Computed values

At the HSE06+D3(BJ) level, Cd4Br3Cl5 in No. 6 shows a theoretical energy gap of 4.26 eV.